Simulation summary

According to optB88-vdW//rev-vdW-DF2, Mo(C$_{6}$H$_{6}$)(CO)$_{3}$* → Mo(cyclo[CCHCHCHCHCH])(CO)$_{3}$* + H* on Mo(110) with 9.1 NH per nm² already adsorbed (slab area 1.75 × 10⁻¹⁴ cm² per cell) (remark: the same calculation in rev-vdW-DF2 missed its lab check on clean surfaces' barriers; the barrier may be too high, as the path starts above the reactants' lowest state; counts from the reactant's rearranged layer; the top may be too high, as its layer is in a higher form than the reactant's) has an E$_{TS}$ relative to the gas-phase reactant of -1.99 eV. According to r2SCAN+rVV10//rev-vdW-DF2, the reaction N2H4* → 2 NH2* on Ru(0001) precovered with 1.3 dmpd per nm² (1.59 nm² cell, dmpd: 2,4-dimethylpentadienyl) (remark: the same calculation in rev-vdW-DF2 missed its lab check on clean surfaces' barriers; any barrier to entering the layer is left out) has an E$_{TS}$ relative to the gas-phase reactant of -1.21 eV. At the RPBE//rev-vdW-DF2 level, the cleavage of HCOOH* into CHOH* and O* on the (111) face of rhodium predosed with 2.5 Me-amd per square nanometre (1.57 nm² cell, Me-amd: N,N'-dimethylacetamidinate) (remark: the barrier may be too high, as the path starts above the reactants' lowest state; any barrier to entering the layer is left out) shows an E$_{TS}$ relative to the gas-phase reactant of 1.43 eV.